At the r²SCAN+rVV10 level, a neutral manganese-on-sulfur antisite defect in BaMnS$_{2}$O$_{8}$ (R-3) (36-site supercell, all Δμ = 0 relative to the elemental phases) (remark: doubtful: it includes the strain energy of another functional's geometry) shows a defect formation enthalpy ΔH$_{f}$ of 1.07 eV. At the DFT-PBEsol level, the (100) face of YCoSn (Pnma) (7.2 Å thick) shows a work function Φ of 4.40 eV. According to DFT (LDA), K2SnF6 (P-3m1) has a ΔE$_{f}$ of -2.96 eV/atom. According to r²SCAN+rVV10, HfCrS2Te2 (P2/m) (remark: doubtful: it includes the strain energy of another functional's geometry) has a ΔE$_{f}$ of -0.94 eV/atom.